Crystal & Space group & Case & Method & Remark & Result & expt. \\
\hline
Sc6O & P-31m & neutral O vacancy, 28-atom cell, Sc-rich & HSE06 & doubtful: it includes the strain energy of another functional's geometry & formation energy -0.06 eV & - \\
SeS3 & P1 & - & rev-vdW-DF2 & - & volume 25.2 Å³ per atom & - \\
Ba2RhPdGa & P4/nmm & neutral Ga vacancy, 30-atom cell, from the pure elements & r²SCAN+SOC & doubtful: it includes the strain energy of another functional's geometry & formation energy 2.53 eV & - \\
YBiSe & P4/nmm & (1 0 0) face, 10.6 Å film & HSE06 & doubtful & density of states within about 0.2 eV of the Fermi level 0.220 states/eV per atom & - \\
IrNi3Se8 & P-3m1 & free-standing 2D crystal, 2 layers & r²SCAN+rVV10 & - & density of states within about 0.2 eV of the Fermi level 0.346 states/eV per atom & - \\
Hf2Sn2S5Se3 & Pm & neutral Sn antisite on the S site (SnS) (site 2 of 5), 24-atom cell, from the pure elements & HSE06+D3(BJ) & doubtful: it includes the strain energy of another functional's geometry & formation energy 4.43 eV & - \\
Mo2STe3 & Pmn21 & free-standing 2D crystal, 1 layer & r²SCAN+rVV10 & - & formation energy -0.39 eV per atom & - \\
Sn2Ge2SSe7 & Pm & Ge-site B (BGe) (next to 2 S and 4 Se), 1 in 4 & LDA & doubtful: it includes the strain energy of another functional's geometry & substitution energy 0.87 eV & - \\
Zr3Pt4 & R-3 & - & r²SCAN & - & density of states within about 0.4 eV of the Fermi level 0.583 states/eV per atom & - \\
Hf3TiP4 & P3m1 & - & SevenNet-0 (machine-learned potential) & - & elastic constant C44 92.39 GPa; Poisson's ratio (Hill average) 0.303; longitudinal speed of sound in a polycrystal 4.884 km/s; transverse speed of sound in a polycrystal 2.595 km/s; elastic Debye temperature 332.6 K & - \\
YSc2Al2N5 & C2/m & - & PBE0 & - & computed band gap 2.61 eV & - \\
AsSeCl & C2/m & neutral Cl-on-Se antisite, 36-atom cell & rVV10 & - & computed widest gap near the Fermi level 1.007 eV; computed gap between filled and empty levels 0.000 eV & - \\
ZrMnPt2 & I4/mmm & (100) surface, 6.0 Å film & mBEEF & - & density of states within about 0.2 eV of the Fermi level 0.711 states/eV per atom; spin polarisation near the Fermi level -11.98 %; largest spin moment on one atom 4.430 μB & - \\
NaScAsPO7 & P1 & - & r²SCANh & doubtful: it includes the strain energy of another functional's geometry & energy of mixing from NaScAs2O7 and NaScP2O7 in the C2 structure 2.390 meV/atom & - \\
Fe3GaSi2 & P6/mmm & Fe-site Co (CoFe), 16.7% Co & LDA & - & density of states within about 0.4 eV of the Fermi level 0.715 states/eV per atom; spin polarisation near the Fermi level -49.85 %; net spin moment of the cell 6.655 μB; largest spin moment on one atom 1.414 μB & - \\
Ga4Se3S & C2/m & neutral Se antisite on the Ga site (SeGa) (site 4 of 4), 32-atom cell & r²SCAN+D3(BJ) & - & mean outward shift of the defect site's first shell of neighbours 0.228 Å; largest shift of a host atom 0.869 Å & - \\
V2AlC & - & (11-20) thin film, about 7 Å thick (on the ordered crystal's own axes), with Si for the outermost Al & r²SCAN & - & density of states within about 0.2 eV of the Fermi level 0.566 states/eV per atom & - \\
gamma-MoC & P-6m2 & Si substituting for C, 1 in 18 & r²SCAN+SOC & doubtful: it includes the strain energy of another functional's geometry & substitution energy 2.79 eV & - \\
Sc2AsTe & R-3m & Te-site Se (SeTe), 1 in 7 & PET-OMat-S (machine-learned potential) & - & substitution energy -0.73 eV & - \\
AlB2-type ZrB2 & P6/mmm & Zr-site Ru (RuZr), 1 in 8 & LDA & - & density of states within about 0.4 eV of the Fermi level 0.240 states/eV per atom & - \\
AgCuSn & F-43m & (1 1 0) face, 4.3 Å film & r²SCAN & - & surface energy 0.90 J/m² & - \\
VWSiC3 & Cm & - & PBEsol & - & density of states within about 0.4 eV of the Fermi level 0.434 states/eV per atom & - \\
CsBiSTe & R3m & (11-20) face, 10.9 Å film & HLE17 & - & electron affinity 3.19 eV & - \\
Rh4Al & I4/m & (110) surface, 4.2 Å film & HISS & doubtful: it includes the strain energy of another functional's geometry & surface energy 2.61 J/m² & - \\
Ba2Lu2O5 & Ima2 & O-site P (PO) (site 1 of 3), 1 in 20 & r²SCAN & - & net spin moment of the cell 1 μB; largest spin moment on one atom 0.539 μB & - \\
Y3Au2Al & P4/mmm & - & r²SCAN & - & volume 23.3 Å³ per atom & - \\
Ga2Al5As7 & Imm2 & - & r²SCAN & - & lattice constant a 4.014 Å; lattice constant b 28.09 Å; lattice constant c 5.674 Å & - \\
In2Ga2S3Te & P3m1 & Br substituting for S (site 1 of 3), 1 in 12 & LDA & doubtful: it includes the strain energy of another functional's geometry & substitution energy 0.52 eV & - \\
La2Mn3RhP4 & P-4m2 & - & PBEsol & - & density of states within about 0.4 eV of the Fermi level 0.740 states/eV per atom & - \\
Ga6Se5S & Cm & sheet, 1 layer & PBEsol+D3(BJ) & doubtful & electron affinity 3.66 eV & - \\
pyrite-type SnO2 & Pa-3 & - & LDA & - & computed widest gap near the Fermi level 1.215 eV; computed gap between filled and empty levels 1.215 eV & SnO2 (phase not stated): band gap = 3.5 eV (approximate value, undoped n-type) \\
TaW6 & I4/mmm & - & r²SCAN+SOC & - & density of states within about 0.2 eV of the Fermi level 0.310 states/eV per atom & - \\